Computed values

We ran r2SCAN meta-GGA on cubic GePtS [P2_13, #198] and found that its calculated least direct gap is 1.58 eV and its calculated band gap with spin-orbit coupling is 1.20 eV.
When triclinic LaMnO6SrTi [P1, #1] is calculated with HSE06 hybrid DFT, the calculated least direct gap is 2.78 eV.
We ran HSE06 hybrid DFT on orthorhombic rubidium iron oxide RbFeO2 [Pbca, #61] and found that its calculated least direct gap is 4.76 eV.
We ran HSE06 hybrid DFT on monoclinic potassium thallium bromide K2Tl3Br5 [C2/m, #12] and found that its calculated least direct gap is 3.35 eV, its calculated band gap with spin-orbit coupling is 3.03 eV and its calculated least direct gap with spin-orbit coupling is 3.18 eV.
When monoclinic calcium tungsten molybdenum oxide Ca2WMoO6 [C2/m, #12] is calculated with r2SCAN+U, the calculated least direct gap is 1.06 eV and the calculated band gap with spin-orbit coupling is 0.89 eV.
We ran HSE06 hybrid DFT on orthorhombic rubidium lithium thorium telluride RbLiThTe3 [Cmcm, #63] and found that its calculated least direct gap is 2.34 eV, its calculated band gap with spin-orbit coupling is 2.00 eV and its calculated least direct gap with spin-orbit coupling is 2.14 eV.
When monoclinic lithium calcium iridium oxide Li3Ca2IrO6 [C2/m, #12] is calculated with HSE06 hybrid DFT, the calculated least direct gap is 1.82 eV.
When tetragonal beryllium manganese selenide BeMnSe2 [I-42d, #122] is calculated with HSE06 hybrid DFT, the calculated least direct gap is 3.51 eV.